Calculated properties

When the C-vacancy pair (C_Si–V_Si) in silicon (charge +1, spin 1/2, about C3v symmetry, nucleus: Si with 1 C at 1.91 Å and 3 Si at 2.38 to 2.41 Å, 1.91 Å from the atom with the most spin, mean of 3 alike) is calculated with r2SCAN on HSE06 geometries (remark: sensitive to the k-mesh), the ∫(ρ↑ − ρ↓) dV over the atom's Voronoi cell is -0.001 electrons.